{"compound": "cubic Cu1 Rh3", "space_group": "No. 221", "method": "PET-OMAD-S (machine-learned potential)", "average volume per atom [Å^3/atom]": 13.1}
{"compound": "CaNi2Si2", "space_group": "I4/mmm", "method": "PET-OMAD-S (machine-learned potential)", "remark": "without LO-TO splitting", "highest phonon wavenumber at q = 0 (without LO–TO splitting) [cm^-1]": 357}